Simulation summary

| crystal | symmetry | case | theory | remark | result | measured |
|---|---|---|---|---|---|---|
| CdLuAlSe$_3$Te | P1, no. 1 | - | r2SCAN | - | ΔH$_f$ -1.1 eV atom⁻¹ | - |
| MgTiO3 | Pnma | on the lattice of MgSiO3 | PBEsol | - | lowest ω$_{opt}$(Γ) (< 0 if imaginary) -97.64 cm^-1; average high-frequency dielectric constant 6.037; static refractive index n(0) averaged over directions 2.457 | unstrained MgTiO3 (geikielite (hexagonal), R-3): refractive index = 2.19 (mean index) |
| ScHfW$_4$ | F$\bar{4}$3m, no. 216 | - | PET-OMAD-S (machine-learned potential) | - | ΔH$_f$ -0.1 eV atom⁻¹ | - |
| MgAg$_2$GeSe$_4$ | I$\bar{4}$2m, no. 121 | - | HSE06 | - | lowest ω$_{opt}$(Γ) (< 0 if imaginary) 41.30 cm^-1 | - |
| LuCoBN | P4/nmm, no. 129 | - | HSE06 | without LO-TO splitting | highest-frequency Γ mode without LO–TO splitting 934 cm^-1 | - |
| Hf$_4$InGeN$_2$ | P$\bar{6}$m2, no. 187 | - | r2SCAN+SOC | - | density of states within about 0.2 eV of the Fermi energy 0.362 states/eV per atom | - |
| MgB2SiN4 | I-42m | - | HISS | - | calculated smallest direct gap 5.106 eV | - |
| La$_4$RuIr | Cmmm, no. 65 | - | LDA | - | density of states within about 0.2 eV of the Fermi energy 0.679 states/eV per atom | - |